Calculated properties

compound, space group, method, result
Zn₂MoO₄(SO₃), "P2₁, No. 4", HSE06, average volume per atom 16.0 Å3/atom
Hf2Mn3Ni, R-3m, r2SCAN, magnetic moment 1.29 μ_B/atom
Hf6PtSb2, P-62m, "r²SCAN, from the Fermi surface", direction-averaged plasma frequency 3.46 eV
CsNa₂AsO₄, "I-42m, No. 121", r2SCAN, bulk modulus 46 GPa
AlBN₂, "Pmc2₁, No. 26", HSE06, lattice contribution to the a-axis thermal conductivity at room temperature (HSE06 + BTE) 75.80 W/m-K; BTE-calculated LTC along the b axis at room temperature using HSE06 79.33 W/m-K; HSE06 lattice thermal conductivity κ_lat in the c direction at room temperature from the phonon Boltzmann equation 80.36 W/m-K; cutoff MFP giving half of the total lattice thermal conductivity at room temperature by the BTE with the HSE06 hybrid functional 152.2 nm; direction-averaged LTC in the isotopically pure limit at room temperature (phonon BTE at the HSE06 level) 79.61 W/m-K; 4ph share of the total scattering rate of heat-carrying phonons at room temperature (HSE06 phonon BTE) 1.9 %
Fe₅SiB₂, "I4/mcm, No. 140", r2SCAN, ΔHf -0.27 eV per atom
Y₄ZrSi₃, "P-31m, No. 162", "Meep, on r²SCAN", wire-grid PER at 365 nm 25.8 dB; wire-grid polarizer transmittance at 365 nm 65 %
ordered Mg₀.₇₅Cd₀.₂₅Se, "Pmn2₁, No. 31", r²SCAN+rVV10, volumetric mass density 3.91 g/cm3; formation energy with respect to competing phases 15 meV/atom; E_coh 3.47 eV per atom